Formula; Symmetry; Functional; Result
TaNbPd intermetallic; I4mm, #107; r²SCAN; "tantalum electric field gradient (Vzz) -6.72 ×10²¹ V/m²; electric field gradient asymmetry η at the tantalum nucleus 0.00; modulus of the tantalum nuclear quadrupole coupling e²Qq/h 515 MHz; highest-frequency Ta NQR line 110 MHz; niobium electric field gradient (Vzz) -4.39 ×10²¹ V/m²; electric field gradient asymmetry η at the niobium nucleus 0.00"
BaRhPdIn2; P4/nmm; r²SCAN; "palladium electric field gradient (Vzz) 8.11 ×10²¹ V/m²; electric field gradient asymmetry η at the palladium nucleus 0.00; modulus of the palladium nuclear quadrupole coupling e²Qq/h 129 MHz; highest-frequency Pd NQR line 38.8 MHz"
AlCuRhMg3Y3; P-6, #174; r²SCAN; "aluminum electric field gradient (Vzz) 1.82 ×10²¹ V/m²; electric field gradient asymmetry η at the aluminum nucleus 0.00; modulus of the aluminum nuclear quadrupole coupling e²Qq/h 6.45 MHz; highest-frequency Al NQR line 1.93 MHz"
FeNiRh6; P4/mmm; r²SCAN; "iron electric field gradient (Vzz) -1.17 ×10²¹ V/m²; electric field gradient asymmetry η at the iron nucleus 0.00; nickel electric field gradient (Vzz) 0.36 ×10²¹ V/m²; electric field gradient asymmetry η at the nickel nucleus 0.00; modulus of the nickel nuclear quadrupole coupling e²Qq/h 1.43 MHz; highest-frequency Ni NQR line 0.713 MHz"
Ta4CoP; I422; r²SCAN; "tantalum electric field gradient (Vzz) -20.3 ×10²¹ V/m²; electric field gradient asymmetry η at the tantalum nucleus 0.88; modulus of the tantalum nuclear quadrupole coupling e²Qq/h 1556 MHz; highest-frequency Ta NQR line 306 MHz; cobalt electric field gradient (Vzz) 7.28 ×10²¹ V/m²; electric field gradient asymmetry η at the cobalt nucleus 0.00"
CrNa2H2F8; C2/m, #12; r²SCAN+U; "sodium electric field gradient (Vzz) 0.39 ×10²¹ V/m²; electric field gradient asymmetry η at the sodium nucleus 0.04; modulus of the sodium nuclear quadrupole coupling e²Qq/h 0.971 MHz; highest-frequency Na NQR line 0.486 MHz; chromium electric field gradient (Vzz) -8.65 ×10²¹ V/m²; electric field gradient asymmetry η at the chromium nucleus 0.03"
Tl3IBr2; P-3m1, #164; r²SCAN+rVV10; "iodine electric field gradient (Vzz) 3.08 ×10²¹ V/m²; electric field gradient asymmetry η at the iodine nucleus 0.00; modulus of the iodine nuclear quadrupole coupling e²Qq/h 51.2 MHz; highest-frequency I NQR line 15.4 MHz; bromine electric field gradient (Vzz) -1.34 ×10²¹ V/m²; electric field gradient asymmetry η at the bromine nucleus 0.00"
La5PTe4; I4/mmm; r²SCAN+rVV10; "phosphorus electric field gradient (Vzz) -2.98 ×10²¹ V/m²; electric field gradient asymmetry η at the phosphorus nucleus 0.00"
calcium palladium antimonide Ca6PdSb2; P-62m, #189; r²SCAN+rVV10; "palladium electric field gradient (Vzz) 8.15 ×10²¹ V/m²; electric field gradient asymmetry η at the palladium nucleus 0.00; modulus of the palladium nuclear quadrupole coupling e²Qq/h 130 MHz; highest-frequency Pd NQR line 39.0 MHz; antimony electric field gradient (Vzz) -0.44 ×10²¹ V/m²; electric field gradient asymmetry η at the antimony nucleus 0.00"
Ba6Te3SI2; C2/m, #12; r²SCAN+rVV10; "sulfur electric field gradient (Vzz) -0.71 ×10²¹ V/m²; electric field gradient asymmetry η at the sulfur nucleus 0.42; modulus of the sulfur nuclear quadrupole coupling e²Qq/h 1.19 MHz; highest-frequency S NQR line 0.611 MHz; iodine electric field gradient (Vzz) -4.66 ×10²¹ V/m²; electric field gradient asymmetry η at the iodine nucleus 0.00"
Sr8Rh3TaO16; I-4; r²SCAN; "tantalum electric field gradient (Vzz) 8.60 ×10²¹ V/m²; electric field gradient asymmetry η at the tantalum nucleus 0.00; modulus of the tantalum nuclear quadrupole coupling e²Qq/h 659 MHz; highest-frequency Ta NQR line 141 MHz"
calcium cerium telluride CaCe2Te4; I-42d, #122; r²SCAN+rVV10; "calcium electric field gradient (Vzz) 1.65 ×10²¹ V/m²; electric field gradient asymmetry η at the calcium nucleus 0.00; modulus of the calcium nuclear quadrupole coupling e²Qq/h 1.63 MHz; highest-frequency Ca NQR line 0.349 MHz; tellurium electric field gradient (Vzz) -4.12 ×10²¹ V/m²; electric field gradient asymmetry η at the tellurium nucleus 0.47"
Sc2Ir2Zn; C2/c; r²SCAN; "scandium electric field gradient (Vzz) 4.47 ×10²¹ V/m²; electric field gradient asymmetry η at the scandium nucleus 0.53; modulus of the scandium nuclear quadrupole coupling e²Qq/h 23.8 MHz; highest-frequency Sc NQR line 4.95 MHz; zinc electric field gradient (Vzz) -9.48 ×10²¹ V/m²; electric field gradient asymmetry η at the zinc nucleus 0.17"
CaYGa; Cmcm; r²SCAN; "gallium electric field gradient (Vzz) -3.85 ×10²¹ V/m²; electric field gradient asymmetry η at the gallium nucleus 0.07; modulus of the gallium nuclear quadrupole coupling e²Qq/h 15.9 MHz; highest-frequency Ga NQR line 7.97 MHz"
SrAg2ScF8; P-1; r²SCAN; "silver electric field gradient (Vzz) -10.7 ×10²¹ V/m²; electric field gradient asymmetry η at the silver nucleus 0.64; strontium electric field gradient (Vzz) 4.52 ×10²¹ V/m²; electric field gradient asymmetry η at the strontium nucleus 0.92; modulus of the strontium nuclear quadrupole coupling e²Qq/h 33.3 MHz; highest-frequency Sr NQR line 5.15 MHz"
Ca6MgAg intermetallic; I4/mmm, #139; r²SCAN; "magnesium electric field gradient (Vzz) -0.24 ×10²¹ V/m²; electric field gradient asymmetry η at the magnesium nucleus 0.00; modulus of the magnesium nuclear quadrupole coupling e²Qq/h 1.13 MHz; highest-frequency Mg NQR line 0.339 MHz; silver electric field gradient (Vzz) 2.48 ×10²¹ V/m²; electric field gradient asymmetry η at the silver nucleus 0.00"